Simulation summary

Within DFT-r2SCAN, a random alloy of Pd0.746Au0.254 (Fm-3m) is found to have an enthalpy of mixing of -41.4 meV per atom, a ΔH$_{mix}$/[x(1 − x)] of -0.218 eV per shared site, a net magnetic spin moment μ$_{spin}$ of 0.21 μ_B/atom, a ρ of 13.78 g/cm³ and a relative volume deviation from Vegard's law of 0.0 %.
Within r²SCAN+U, a random alloy of YV0.25Co0.75O3 (Pnma) is found to have an enthalpy of mixing of -31.6 meV per atom, a ΔH$_{mix}$/[x(1 − x)] of -0.842 eV per shared site, a net magnetic spin moment μ$_{spin}$ of 0.18 μ_B/atom, a ρ of 6.01 g/cm³ and a relative volume deviation from Vegard's law of 2.0 %.
The random-alloy phase of Ru$_{0.233}$Fe$_{0.767}$Si (Pm$\bar{3}$m) was studied in DFT-r2SCAN, where its enthalpy of mixing equals 38.6 meV per atom, its ΔH$_{mix}$/[x(1 − x)] equals 0.432 eV per shared site, its ρ equals 7.30 g/cm³ and its relative volume deviation from Vegard's law equals 1.1 %.
Within r²SCAN+rVV10, a random alloy of MoSe0.75S1.25 (P63/mmc) is found to have an enthalpy of mixing of 2.3 meV per atom, a ΔH$_{mix}$/[x(1 − x)] of 0.015 eV per shared site, a ρ of 5.65 g/cm³ and a relative volume deviation from Vegard's law of 0.6 %.